Task: estimate the DFT (r2SCAN) result for the (010) surface of TaIr5 intermetallic in Cmmm (17.4 Å thin film).
Answer: average nearest-neighbour interatomic distance 2.683 Å, distance between the top and bottom atomic planes of the slab 15.31 Å and smallest interatomic separation 2.633 Å

Q: What does DFT (r2SCAN) give for the (001) surface of ScRu4Sn6 in I-42m (4.9 Å film)?
A: The average nearest-neighbour interatomic distance is 2.765 Å, the distance between the top and bottom atomic planes of the slab is 3.699 Å and the smallest interatomic separation is 2.695 Å.